First-principles data

At the harmonic transition-state theory on r²SCAN+rVV10//rev-vdW-DF2 level, the step in which adsorbed CH3CHC(O)CHC and adsorbed O react to give adsorbed CH3CC(O)CHC and adsorbed OH on Ru(0001) (remark: the same calculation in rev-vdW-DF2 missed its lab check on barriers) shows a lg(kf/s⁻¹) at 200 °C, site-normalised, unit coverages of -5.4, a lg(kf/s⁻¹) at 300 °C, site-normalised, unit coverages of -2.1, a lg(kf/s⁻¹) at 400 °C, site-normalised, unit coverages of 0.2 and a log10(k_rev/s⁻¹) at 300 °C, per site at unit coverages of 5.5. At the harmonic transition-state theory on rev-vdW-DF2 level, CH3NCH(ads) → CH3N(ads) + CH(ads) on Mo(110) (remark: this method missed its lab check on barriers) shows a log10 kf(200 °C) in s⁻¹ of 5.2, a log10 kf(300 °C) in s⁻¹ of 6.6, a log10 kf(400 °C) in s⁻¹ of 7.6 and a log10(k_rev/s⁻¹) at 300 °C, per site at unit coverages of -3.5.